First-principles data

When Zr10In3Sb3 (space group P-62m) is calculated with r2SCAN, the mean atoms-in-molecules (AIM) basin volume for Zr is 18.6 Å^3, the mean atoms-in-molecules (AIM) basin volume for In is 28.2 Å^3 and the mean atoms-in-molecules (AIM) basin volume for Sb is 30.7 Å^3.
We ran r2SCAN+rVV10 on TaICl3 (space group Immm) and found that its mean atoms-in-molecules (AIM) basin volume for Ta is 12.8 Å^3, its mean atoms-in-molecules (AIM) basin volume for I is 39.9 Å^3 and its mean atoms-in-molecules (AIM) basin volume for Cl is 28.9 Å^3.
When BaSrCa<sub>2</sub>Ni (space group P4/mmm) is calculated with r2SCAN, the mean atoms-in-molecules (AIM) basin volume for Ba is 38.0 Å^3, the mean atoms-in-molecules (AIM) basin volume for Sr is 52.2 Å^3, the mean atoms-in-molecules (AIM) basin volume for Ca is 27.7 Å^3 and the mean atoms-in-molecules (AIM) basin volume for Ni is 55.0 Å^3.
We ran r2SCAN on Mg<sub>3</sub>In<sub>5</sub>Ga<sub>3</sub> (space group P-62m) and found that its mean atoms-in-molecules (AIM) basin volume for Mg is 8.2 Å^3, its mean atoms-in-molecules (AIM) basin volume for In is 30.5 Å^3 and its mean atoms-in-molecules (AIM) basin volume for Ga is 25.3 Å^3.
When Zn<sub>12</sub>InGa<sub>7</sub> (space group R-3m) is calculated with r2SCAN, the mean atoms-in-molecules (AIM) basin volume for Zn is 16.0 Å^3, the mean atoms-in-molecules (AIM) basin volume for In is 23.2 Å^3 and the mean atoms-in-molecules (AIM) basin volume for Ga is 17.9 Å^3.
When V<sub>4</sub>Fe<sub>5</sub>Zn (space group P4/mmm) is calculated with r2SCAN, the mean atoms-in-molecules (AIM) basin volume for V is 10.5 Å^3, the mean atoms-in-molecules (AIM) basin volume for Fe is 14.1 Å^3 and the mean atoms-in-molecules (AIM) basin volume for Zn is 12.8 Å^3.
We ran r2SCAN+rVV10 on PdSnS4 (space group C2/m) and found that its mean atoms-in-molecules (AIM) basin volume for Pd is 13.9 Å^3, its mean atoms-in-molecules (AIM) basin volume for Sn is 14.3 Å^3 and its mean atoms-in-molecules (AIM) basin volume for S is 23.9 Å^3.
When ScMgCu<sub>2</sub> (space group Fm-3m) is calculated with r2SCAN, the mean atoms-in-molecules (AIM) basin volume for Sc is 11.4 Å^3, the mean atoms-in-molecules (AIM) basin volume for Mg is 5.9 Å^3 and the mean atoms-in-molecules (AIM) basin volume for Cu is 23.3 Å^3.
We ran r2SCAN+rVV10 on orthorhombic HCl and found that its mean atoms-in-molecules (AIM) basin volume for H is 3.9 Å^3 and its mean atoms-in-molecules (AIM) basin volume for Cl is 32.1 Å^3.
We ran r2SCAN on BaCaMg<sub>2</sub>Rh (space group P4/mmm) and found that its mean atoms-in-molecules (AIM) basin volume for Ba is 35.3 Å^3, its mean atoms-in-molecules (AIM) basin volume for Ca is 17.7 Å^3, its mean atoms-in-molecules (AIM) basin volume for Mg is 15.8 Å^3 and its mean atoms-in-molecules (AIM) basin volume for Rh is 63.5 Å^3.
We ran r2SCAN on MgAg<sub>2</sub>Ge (space group P4/mmm) and found that its mean atoms-in-molecules (AIM) basin volume for Mg is 6.0 Å^3, its mean atoms-in-molecules (AIM) basin volume for Ag is 20.7 Å^3 and its mean atoms-in-molecules (AIM) basin volume for Ge is 22.7 Å^3.
When U<sub>2</sub>Am<sub>3</sub>O<sub>10</sub> (space group C2/m) is calculated with r2SCAN+U, the mean atoms-in-molecules (AIM) basin volume for U is 14.8 Å^3, the mean atoms-in-molecules (AIM) basin volume for Am is 16.0 Å^3 and the mean atoms-in-molecules (AIM) basin volume for O is 12.1 Å^3.
We ran r2SCAN on La<sub>4</sub>PdZn (space group P4/mcc) and found that its mean atoms-in-molecules (AIM) basin volume for La is 31.3 Å^3, its mean atoms-in-molecules (AIM) basin volume for Pd is 28.4 Å^3 and its mean atoms-in-molecules (AIM) basin volume for Zn is 28.2 Å^3.
We ran r2SCAN on Na2H2Te (space group C2/c) and found that its mean atoms-in-molecules (AIM) basin volume for Na is 10.9 Å^3, its mean atoms-in-molecules (AIM) basin volume for H is 8.7 Å^3 and its mean atoms-in-molecules (AIM) basin volume for Te is 61.0 Å^3.
We ran r2SCAN on ZnIn<sub>2</sub>TiO<sub>6</sub> (space group R3) and found that its mean atoms-in-molecules (AIM) basin volume for Zn is 9.6 Å^3, its mean atoms-in-molecules (AIM) basin volume for In is 11.8 Å^3, its mean atoms-in-molecules (AIM) basin volume for Ti is 7.0 Å^3 and its mean atoms-in-molecules (AIM) basin volume for O is 12.6 Å^3.
We ran r2SCAN on Nb<sub>2</sub>WB<sub>2</sub> (space group P4/mbm) and found that its mean atoms-in-molecules (AIM) basin volume for Nb is 12.2 Å^3, its mean atoms-in-molecules (AIM) basin volume for W is 16.1 Å^3 and its mean atoms-in-molecules (AIM) basin volume for B is 10.4 Å^3.